Q: What does PBEsol on HSE06 geometries give for a Zn substitutional on Si (Zn_Si) in zinc-blende Si0.5Ge0.5 (ordered alloy, charge state 0, S = 1, approximate C3v symmetry) (remark: probably depends on the cell's size)?
A: The total net spin on germanium atoms is 1.07 electrons, the total net spin on silicon atoms is 0.82 electrons and the total net spin on zinc atoms is 0.11 electrons.

Q: What does GGA-PBEsol give for the anatase polymorph of TiO2 with 1 B and 1 Ta incorporated substitutionally at Ti sites for every 16 formula units (lowest-energy config. found, stress = 0, SG P1, ideal anatase axes, a ≤ b, single domain, const. strain, T = 0 K) (remark: the same calculation in r2SCAN+rVV10 missed its lab check; the cell is polar, so this may be a frozen ferroelectric's response)?
A: The mean static dielectric constant ε0 is 46.5, the zero-frequency relative permittivity along a is 56.3, the static permittivity εb is 56.9 and the static dielectric constant along c is 26.4.

Q: What does r2SCAN on r2SCAN+rVV10 geometries give for an F atom (bonded to C; accepting an H bond from O; one of 3 alike) of intact adsorbed hexafluorobutadiene on hydroxylated m-ZrO2(-111) slab with 4.5 bridge-bonded OH per nm² of surface (areal coverage of 0.75 per square nanometer) (remark: less sure, as electrons probably drifted into a level that the hole pulls down)?
A: The q_Bader(F) with the core hole (hole charge included) is 0.02 e and the core-hole-induced increase in the adsorbate's Bader electron count (overestimates CT) is 0.15.

Task: estimate the r²SCAN result for an O atom (bonded to 1 In and 2 Ga; 3.04 Å from the defect) at interstitial H (charge -1; as H on metal; nearest metals Ga at 1.6 Å, Ga at 2.1 Å, In at 2.9 Å, Ga at 3.0 Å and Ga at 3.0 Å) in amorphous indium gallium oxide with an atomic In:Ga ratio of 1:5 (remark: such values missed their lab check; a learned potential made the glass; usually not the lowest form at this charge).
Answer: ¹⁷O quadrupolar coupling constant C_Q 6.00 MHz and EFG asymmetry parameter η 0.45